First-principles data

ordered InTe0.5Se0.5 in R3m, -4.5% biaxial strain in the (0001) plane by PBE+D3(BJ) (remark: without LO-TO splitting) => highest phonon wavenumber at q = 0 (without LO–TO splitting) 224 cm⁻¹